DFT results

Task: estimate the HSE06 ΔSCF result for an O atom (bonded to 2 Si at 1.62 to 1.73 Å with an angle of 126°; 2.3 Å from the defect's centre; 0.4 Å into the Si from the interface) at interstitial H (charge -1; 2.5 Å into the Si from the interface) in a stack of SiO2 film on the Si(001) substrate in model 2 (remark: atoms' shifts narrowly missed their lab check; one small model of the interface).
Answer: O 1s chemical shift relative to the same atom in the absence of the defect -1.11 eV

Task: estimate the DFT-r2SCAN result for Br substituting for N in ordered In0.125Al0.875N (Cm, no. 8) (alloy with ordered site occupancy, 2a crystallographic site with 4 adjacent aluminum atoms, 1.94 Å away on average) (remark: a lower state may be missing).
Answer: number of unpaired spins in charge state +2 0.0 and number of unpaired spins in charge state +1 1

Task: estimate the rev-vdW-DF2 result for O in place of one Nb atom 2.2 Å below the Nb(110) surface (O relaxes off the site) (remark: this method missed its lab check on pure metals; metastable, as a structure with a displaced host atom lies lower).
Answer: substitution energy ΔE_sub (O reservoir: H2O gas minus H2, Nb reservoir: solid Nb) 0.54 eV and ΔE_seg (this site minus the equivalent site at 4.6 Å depth) 0.29 eV

Task: estimate the transition-state theory on rev-vdW-DF2//r²SCAN+rVV10 (no better than guessing on published processes) result for the initial uptake of HfCl4 after the inhibitor trimethylamine (100 Pa; a full layer wherever it stays) on bare W(110) vs. amorphous Si3N4, NH2 and NH densities 4.3 and 4.3 nm⁻² (P_prec = 10 Pa) (remark: this method missed its lab check on sticking probabilities; first steps on ideal surfaces, not a film's selectivity; one patch of a glass that a learned potential made; the limits are for a further step that takes 1 s or no time; the slab has a lower form; this approach missed its lab check on selectivity; uptake on Si3N4 may be too high; uptake on W(110) is rough).
Answer: lower estimate of log10 of the relative uptake rate, W(110) vs. Si3N4, at T = 150 °C -9.7, lower estimate of log10 of the relative uptake rate, W(110) vs. Si3N4, at T = 250 °C -11.3, lower estimate of log10 of the relative uptake rate, W(110) vs. Si3N4, at T = 350 °C -12.3, log10(uptake rate on W(110) / uptake rate on Si3N4) at 150 °C, upper limit -5.0, log10(uptake rate on W(110) / uptake rate on Si3N4) at 250 °C, upper limit -4.9 and log10(uptake rate on W(110) / uptake rate on Si3N4) at 350 °C, upper limit -4.8